Computed values

Calculations on Li3NbSeTe3 (R3m) with PET-OMat-S (machine-learned potential) (remark: without LO-TO splitting) yield a highest zone-center phonon of 301 cm⁻¹.